{"compound": "bare Cu(111)", "system": "(cyclopentadienyl)tris(dimethylamido)hafnium adsorbed on a full inhibitor layer of butylamine (bound by BuNH2 → C4H10N* + ½ H2; 6.1 per nm²), less one molecule per cell,, 1.48 nm² cell, gas at 10 Pa", "method": "transition-state theory on r²SCAN+rVV10", "remark": "not checked against measurements; with estimated vibrations", "log10(θ) at adsorption-desorption equilibrium for the intact molecule, 250 °C, reactions ignored": -10.7}
{"compound": "amorphous SiO2 with 4.1 OH per 100 Å² of surface", "system": "HfCl4 adsorbed on a full inhibitor layer of pivalic acid (bound by tBuCOOH + OH* → C5H9O2* + H2O; 2.8 per nm²), less one molecule per cell,, at a gas pressure of 10 Pa, in a 1.45 nm² simulation cell", "method": "transition-state theory on rev-vdW-DF2//r²SCAN+rVV10", "remark": "not checked against measurements; one patch of a glass that a learned potential made; the slab has a lower form; with estimated vibrations", "log10(θ) at adsorption-desorption equilibrium for the intact molecule, 250 °C, reactions ignored": -4.1}
{"compound": "bare TiN(100)", "system": "MoO2Cl2 adsorbed on a full inhibitor layer of pyrrole (bound by pyrrole → C4H4N* + ½ H2; 3.9 per nm²), 1.78 nm² cell, gas at 10 Pa", "method": "transition-state theory on optB88-vdW//r²SCAN+rVV10", "remark": "not checked against measurements; the inhibitors move aside, over an unknown barrier; with estimated vibrations", "log10(θ) at adsorption-desorption equilibrium for the intact molecule, 400 °C, reactions ignored": -0.8}
{"compound": "hydroxylated monoclinic ZrO2(-111), with 4.5 bridging OH per nm²", "system": "HfCl4 adsorbed on a full inhibitor layer of butanal (bound by butanal + H* → C4H9O*; 3.0 per nm²), 1.33 nm² cell, gas at 10 Pa", "method": "transition-state theory on r²SCAN+rVV10", "remark": "not checked against measurements; with estimated vibrations", "log10(θ) at adsorption-desorption equilibrium for the intact molecule, 250 °C, reactions ignored": 0.0}